Simulation summary

Co2 Cu1 Nb1 Ti1 [Pmc21] by r2SCAN → density 7.969 g cm⁻³, mean nearest-neighbour distance 2.436 Å, length of lattice vector a 2.931 Å, cell length b 6.751 Å, c 6.787 Å, mean nearest-neighbour (NN) distance of titanium for a coordination number of 6 2.469 Å